Simulation summary

TiAu2 (I4/mmm)
functional: GGA-PBEsol
net magnetic moment μ: 0.10 μB per atom

Zr2FeIr2CoGa2 (#115)
functional: HSE06
net magnetic moment μ: 0.13 μB per atom

η-Mn3N2, magnetic moments reversed on every other (100) plane
functional: HSE06
net magnetic moment μ: 0.00 μB per atom

K2H4CoS2O10 (P-1)
functional: HSE12s
net magnetic moment μ: 0.16 μB per atom

MoTlOCl4 (C2), +1% uniaxial strain along [001]
functional: HSE06
net magnetic moment μ: 0.14 μB per atom

NiAlCl6 (#12), (100)-plane biaxial strain: +1.5%
functional: LDA
net magnetic moment μ: 0.12 μB per atom

Mn2Pt3Pd3 (P1), on the lattice of Mn2Pt3Ni3
functional: MS-PBEl
net magnetic moment μ: 0.00 μB per atom

Li2CrBr4 (C2/m), +1.6% biaxial strain in the (010) plane
functional: GGA-PBEsol
net magnetic moment μ: 0.00 μB per atom

K2TiFCl4 (P4/mmm)
functional: OFR2
net magnetic moment μ: 0.12 μB per atom

TaMnNiRh (#119)
functional: GGA-PBEsol
net magnetic moment μ: 0.00 μB per atom

FeCo4Pd (#156)
functional: GGA-PBEsol
net magnetic moment μ: 1.55 μB per atom

paramontroseite VO2, +1% uniaxial strain parallel to [001]
functional: HSE06
net magnetic moment μ: 0.33 μB per atom

LaCr4Se8 (R-3m), spins ferromagnetic
functional: WC
net magnetic moment μ: 0.85 μB per atom

U2Pd2Sn (#127)
functional: r²SCAN
net magnetic moment μ: 1.03 μB per atom

Gd3AlO (#115), pressure: 6 GPa
functional: GGA-PBEsol
net magnetic moment μ: 0.00 μB per atom

Ca2FeTaO6 (#123)
functional: LDA
net magnetic moment μ: 0.34 μB per atom